DFT results

Crystal	Space group	Theory	Remark	Result
Ag2Sb2S5	P-1	r²SCAN	-	K/G 2.37; v_l 3.05 km/s; S-wave velocity V_S 1.59 km/s; Debye sound velocity v_D 1.78 km/s; T_Debye 182 K; amorphous limit of the lattice thermal conductivity 0.41 W/(m·K)
LuGaO3	P63cm	HSE06	-	calculated E_g 4.62 eV
C2H12FN6O3P	Cm	r2SCAN+rVV10	-	V/N 9.4 Å³/atom
Ti6RhIr5	C2/m	r²SCAN	-	electronic density of states N(E_F) with SO coupling 0.74 per eV per atom; cohesion energy calculated with SO coupling 6.34 eV per atom
Ho2SbO2	I4/mmm	r²SCAN	metallic, and in good metals electrons carry most of the heat	K/G 2.22; v_l 4.00 km/s; S-wave velocity V_S 2.12 km/s; Debye sound velocity v_D 2.37 km/s; T_Debye 264 K; amorphous limit of the lattice thermal conductivity 0.64 W/(m·K)
Sr2AgAu4Sb3	P-4m2	r2SCAN+rVV10	-	ε_1 at 633 nm 6.1; dielectric loss factor ε″ at 633 nm wavelength 17
Y2Sc2Rh	C2/c	r²SCAN	-	yttrium electric field gradient (V_zz) -4.54 ×10²¹ V/m²; electric field gradient asymmetry η at the yttrium nucleus 0.48; scandium electric field gradient (V_zz) 2.66 ×10²¹ V/m²; electric field gradient asymmetry η at the scandium nucleus 0.49; magnitude of the Sc quadrupole coupling constant 14.2 MHz; max. NQR freq. (Sc) 2.96 MHz
TiVO3	R3c	r2SCAN+U	-	elastic shear modulus 82.7 GPa; Young's modulus (Y) 217 GPa; Poisson coefficient 0.31; calculated density 4.69 g/cc; bulk modulus 195 GPa; universal anisotropic index 0.03
Ca2MgPt3Zn4	P-4m2	r²SCAN	-	average volume of calcium atoms by Bader partitioning 13.6 Å^3; average volume of magnesium atoms by Bader partitioning 6.5 Å^3; average volume of platinum atoms by Bader partitioning 28.7 Å^3; average volume of zinc atoms by Bader partitioning 17.0 Å^3
Ca2Pd5Bi	I4mm	r²SCAN	-	mean Bader effective charge Q_B of Ca 1.35 e; mean Bader effective charge Q_B of Pd -0.56 e; mean Bader effective charge Q_B of Bi 0.09 e
Cu2CoTeO6	C2/c	r2SCAN+U	-	fractional change in magnetic moment per fractional change in volume 0.08; bulk modulus 124 GPa
BaCaAu5Si2	P4/mmm	r²SCAN	-	energy width ΔE of the hyperbolic window 0.00 eV; ⟨ε_2^inter⟩ (800–2500 nm) 19
LaZnAl	Pnma	r²SCAN	-	resistivity × MFP, worst axis 46.0 ×10⁻¹⁶ Ω m²
C4H5N3	C2/c	r2SCAN+rVV10 shifted to the HSE06 gap	-	n(589 nm) at 41° from c 1.55; 589 nm refractive index along an indicatrix axis inclined at 11° to a 1.98; b-axis refractive index at 589 nm 2.17
Y2RhPt3Al4	P-4m2	r²SCAN	-	ε_1 at 633 nm -6.4; dielectric loss factor ε″ at 633 nm wavelength 16
Mo5CrGa2	P-4m2	r²SCAN	-	average volume of molybdenum atoms by Bader partitioning 15.7 Å^3; average volume of chromium atoms by Bader partitioning 11.7 Å^3; average volume of gallium atoms by Bader partitioning 13.8 Å^3